Simulation summary

According to r2SCAN, strontium platinum sulfide (SrPtS3) (space group Pnma) has a bulk elastic modulus of 68 GPa.
At the r2SCAN+rVV10 level, indium bismuth antimonide (In4Bi3Sb) (space group P-43m) shows a bulk elastic modulus of 40 GPa.
At the r2SCAN level, iron molybdenum oxide (Fe2MoO6) (space group Pbcn) shows a bulk elastic modulus of 164 GPa.
According to r2SCAN+U, copper iron oxide (Cu3FeO6) (space group Ibca) has a bulk elastic modulus of 170 GPa.
At the r2SCAN+U level, Mn4SiO10 (space group P-421m) shows a bulk elastic modulus of 260 GPa.
At the r2SCAN+U level, manganese indium molybdenum oxide (MnInMoO4) (space group Imma) shows a bulk elastic modulus of 162 GPa.
At the r2SCAN level, TiAsPSe6 (space group R3) shows a bulk elastic modulus of 13 GPa.
According to r2SCAN+U, manganese osmium oxide (Mn2Os2O7) (space group I4122) has a bulk elastic modulus of 162 GPa.
At the r2SCAN+U level, calcium manganese vanadium oxide (CaMn3V4O12) (space group C2/m) shows a bulk elastic modulus of 211 GPa.
According to PBEsol, intermetallic CoNi (space group Pnma) has a bulk elastic modulus of 238 GPa.
According to r2SCAN+U+rVV10, cesium bismuth manganese chloride (CsBiMnCl6) (space group P312) has a bulk elastic modulus of 17 GPa.
According to r2SCAN+rVV10, rubidium zinc antimonide (RbZnSb) (space group P-6m2) has a bulk elastic modulus of 30 GPa.
According to r2SCAN+U, iron titanium oxide (Fe9Ti3O16) (space group P1) has a bulk elastic modulus of 177 GPa.
According to r2SCAN, intermetallic Th5Pt4Cd (space group P4/m) has a bulk elastic modulus of 115 GPa.
At the r2SCAN level, rubidium thallium gallium oxide (Rb2TlGaO4) (space group I-4) shows a bulk elastic modulus of 53 GPa.
According to r2SCAN+rVV10, silver tin telluride (Ag2SnTe3) (space group C2/m) has a bulk elastic modulus of 60 GPa.
According to r2SCAN, intermetallic NbFe4Al8 (space group I4/mmm) has a bulk elastic modulus of 132 GPa.
According to r2SCAN, intermetallic Fe6Cu2Al (space group R-3) has a bulk elastic modulus of 158 GPa.
According to r2SCAN, lithium aluminum chloride (LiAlCl4) (space group I-4) has a bulk elastic modulus of 7 GPa.
At the r2SCAN+rVV10 level, indium tin arsenide (InSnAs) (space group P-3m1) shows a bulk elastic modulus of 50 GPa.
According to r2SCAN, AlB3C3 (space group R-3c) has a bulk elastic modulus of 190 GPa.
At the PBEsol level, intermetallic Ti2V4CoAl3 (space group R-3m) shows a bulk elastic modulus of 160 GPa.
According to r2SCAN+U, BaVO3 (space group I4/mcm) has a bulk elastic modulus of 157 GPa.
At the r2SCAN+U level, nickel iron niobium oxide (Ni2FeNbO6) (space group R3) shows a bulk elastic modulus of 192 GPa.
At the r2SCAN level, intermetallic Hf2Ti3Co8In3 (space group Pm-3m) shows a bulk elastic modulus of 151 GPa.
According to r2SCAN, triclinic WO3 (space group P-1) has a bulk elastic modulus of 42 GPa. In experiments on WO3 (P21/c), the bulk modulus is 27 GPa.
According to r2SCAN, intermetallic MnFe3Al (space group P21/c) has a bulk elastic modulus of 123 GPa.
At the r2SCAN+U level, Ba3Fe6O6(AsO3)2(AsO4)2 (space group P-1) shows a bulk elastic modulus of 33 GPa.
At the r2SCAN level, intermetallic Mn2Co3 (space group R-3m) shows a bulk elastic modulus of 161 GPa.
According to r2SCAN, Mn2AlGe (space group P4/mmm) has a bulk elastic modulus of 101 GPa.
At the r2SCAN level, Li2Fe2Os2O9 (space group P-3c1) shows a bulk elastic modulus of 164 GPa.
According to r2SCAN, calcium rhodium oxide (Ca2RhO5) (space group Pna21) has a bulk elastic modulus of 90 GPa.